First-principles data

* ω-Ti, (10-11) face, t_film = 20.5 Å: SG4 electronic density of states near the Fermi level (within about 0.2 eV) 1.229 states/eV per atom
* orthorhombic Ag3AsSe4 [Pmn2_1], Bi at the As position, 1/4 substitution: HISS (remark: doubtful) calculated max. energy gap near EF 0.915 eV
* rhombohedral RuNbO4 [R-3m], neutral Nb vacancy, supercell of 24 atoms: r²SCAN average outward displacement of the defect's nearest neighbors 0.196 angstrom, largest displacement of a host atom 0.256 angstrom
* cubic TiNb3Co8Al4 [Pm-3m]: AM05 (remark: doubtful: it includes the strain energy of another functional's geometry) ΔHf -0.44 eV/atom
* monoclinic Ga3Al4N7 [Cm], Fe at the Ga position (site 3 of 3), 1/6 substitution: r²SCAN unit-cell parameter a 13.64 angstrom, cell parameter along the b axis 3.131 angstrom, lattice parameter c 7.667 angstrom, average distance from the dopant site to its 4 nearest neighbors 1.962 angstrom, volumetric strain based on volume per atom 0.214 %
* SnGe5 [P21/m]: GGA-PBEsol electronic density of states near the Fermi level (within about 0.4 eV) 0.078 states/eV per atom
* C11b Cr2Al [I4/mmm], vanadium at the Cr position, 1/18 substitution: r²SCAN substitutional energy -0.38 eV
* PtNiSb4 [P2/m], neutral Ni vacancy, 24-atom cell, from the pure elements: GGA-PBEsol E_form 1.85 eV
* rhombohedral Ba2PdSe [R-3m], (11-20) face, t_film = 9.1 Å: HSE surface energy σ 0.54 J/m2
* tetragonal Co2Zn2Ga [P4/mbm], (100) face, t_film = 5.9 Å: HISS electronic density of states near the Fermi level (within about 0.2 eV) 0.306 states/eV per atom, spin polarization P close to the Fermi level 22.60 %, maximum atom-resolved spin moment 1.875 μ_B
* monoclinic Al2TaNbO8 [Cm], N at the O position (site 8 of 8), with 12.5% nitrogen: HSE unit-cell parameter a 11.95 angstrom, cell parameter along the b axis 3.828 angstrom, lattice parameter c 6.538 angstrom, average distance from the dopant site to its 4 nearest neighbors 2.036 angstrom, volumetric strain based on volume per atom 1.244 %
* cubic MgScNiCu [F-43m], (110) face, t_film = 6.6 Å: HSE calculated energy band gap 0.00 eV
* MnCoPt2Ni2 [P2/m], (110) surface, 13.7 Å film: LDA workfunction 4.90 eV
* B2 TiRu [Pm-3m], Sr substituting for Ti, 1 in 16: r²SCAN unit-cell parameter a 3.094 angstrom, average distance from the dopant site to its 8 nearest neighbors 2.806 angstrom, volumetric strain based on volume per atom 2.686 %
* tetragonal Tl4InBr5 [I4/m], (100) face, t_film = 10.3 Å: HSE calculated minimum vertical band gap 3.119 eV
* trigonal Pt3TeSSe4 [P3m1]: HSE06+D3(BJ) (remark: doubtful: it relaxed to a cell whose proportions differ from the given one's by over 8%) electronic density of states near the Fermi level (within about 0.4 eV) 0.210 states/eV per atom